Simulation summary

We ran r2SCAN+rVV10 on the reaction O-H* + Y(MeCp)3 → O-Y(MeCp)2* + MeCpH (Y(MeCp)3 = tris(methylcyclopentadienyl)yttrium) at a full inhibitor layer of (dimethylamino)trimethylsilane (bound by SiMe3(NMe2) + H* → SiC3H9* + C2H7N; 2.8 per nm²) on a-SiO2 with a surface OH coverage of 4.1 per nm² (A = 1.45 nm² per cell) (remark: a spectator ligand has slipped on or left its metal; one patch of a glass that a learned potential made; the slab has a lower form) and found that its reacting H-C distance at the transition state is 1.36 Å, its reacting Y-O distance at the transition state is 2.51 Å, its reacting O-H distance at the transition state is 1.32 Å, its reacting Y-C distance at the transition state (shortest of 5) is 2.76 Å and its reacting Y-C distance at the transition state (longest of 5) is 2.86 Å.

When the reaction O-H* + InCp → O-In* + CpH (InCp = (cyclopentadienyl)indium) at a full inhibitor layer of (dimethylamino)trimethylsilane (bound by SiMe3(NMe2) + H* → SiC3H9* + C2H7N; 2.5 per nm²) on amorphous HfO2 with 6.7 OH per nm² (1.19 nm² cell) is calculated with r2SCAN+rVV10 (remark: one patch of a glass that a learned potential made), the reacting H-C distance at the transition state is 1.43 Å, the reacting In-O distance at the transition state is 2.46 Å, the reacting O-H distance at the transition state is 1.24 Å, the reacting In-C distance at the transition state (shortest of 5) is 2.90 Å and the reacting In-C distance at the transition state (longest of 5) is 3.74 Å.

When the reaction [C6H5N]H* + ZnEt2 → [C6H5N]ZnEt* + C2H6 (ZnEt2 = diethylzinc) at a full inhibitor layer of aniline (bound by aniline + OH* → C6H6N* + H2O; 4.5 per nm²), less one molecule per cell, on a-Al2O3 with a surface OH coverage of 7.2 per nm² (A = 1.11 nm² per cell) is calculated with r2SCAN+rVV10 (remark: an unconfirmed saddle; one patch of a glass that a learned potential made; the slab has a lower form), the reacting H-C distance at the transition state is 1.50 Å, the reacting Zn-N distance at the transition state is 2.09 Å, the reacting N-H distance at the transition state is 1.30 Å and the reacting Zn-C distance at the transition state is 2.20 Å.

We ran r2SCAN+rVV10 on the reaction [C2H4S2]H* + Ru(EtCp)2 → [C2H4S2]Ru(EtCp)* + EtCpH (Ru(EtCp)2 = bis(ethylcyclopentadienyl)ruthenium) at a full inhibitor layer of 1,2-ethanedithiol (bound by ethanedithiol → C2H5S2* + ½ H2; 6.1 per nm²) on clean (111) facet of Cu (A = 1.48 nm² per cell) and found that its reacting H-C distance at the transition state is 1.63 Å, its reacting Ru-S distance at the transition state is 2.39 Å, its reacting S-H distance at the transition state is 1.49 Å, its reacting Ru-C distance at the transition state (shortest of 5) is 2.13 Å and its reacting Ru-C distance at the transition state (longest of 5) is 3.14 Å.